Compound, Symmetry, Case, Method, Remark, Result
MoCo₄Pt, F-43m, "W dopant on a Mo site, substitution level 1/4", r²SCAN, doubtful, density of states within about 0.4 eV of the Fermi energy 1.081 states/eV per atom; spin polarization P close to the Fermi level -54.15 %; total spin magnetic moment of the cell 23.66 μB; maximum atom-resolved spin moment 1.716 μB
Cd₂OSe, I-42d, "(110) surface, thickness t = 3.9 Å", GGA-PBEsol, -, ionization energy 5.92 eV
MnAl, I4₁/amd, "(101) surface, thickness t = 13.2 Å", GGA-PBEsol, -, surface energy σ 2.44 J m-2
NbMo₃W₂CN₅, Pm, -, r²SCAN, -, formation enthalpy -0.50 eV/atom
Hf₂Zr₂Pt₃Au, I4mm, -, PET-OMat-S (machine-learned potential), -, V/N 19.3 Å^3/atom
ScZrAl, I4mm, "(100) surface, thickness t = 11.0 Å", HISS, -, density of states within about 0.2 eV of the Fermi energy 0.723 states/eV per atom
ScNb₂Si₂, P4/mbm, "neutral vacant Si site, 30-site supercell", HSE, -, density of states within about 0.4 eV of the Fermi energy 0.469 states/eV per atom
La₂Pd₃Zn₄Al, P-4m2, "neutral He interstitial, 30-site supercell", BEEF-vdW, -, density of states within about 0.4 eV of the Fermi energy 0.529 states/eV per atom
TaTi₂Mo₅, P4₂/mmc, -, GGA-PBEsol, -, elastic-constant Debye temperature TD 329.2 K
LaFeSi₂, Cmcm, "(001) surface, thickness t = 4.0 Å", PBEsol+SOC, -, calculated E_gap 0.00 eV
LiCu₂Si, Fm-3m, "(110) surface, thickness t = 8.0 Å", rMS-RPBEl, -, density of states within about 0.2 eV of the Fermi energy 0.307 states/eV per atom
ReFeP, -, "(010) film, about 8 Å thick, with Ru for the outermost Fe", GGA-PBEsol, -, density of states within about 0.2 eV of the Fermi energy 0.927 states/eV per atom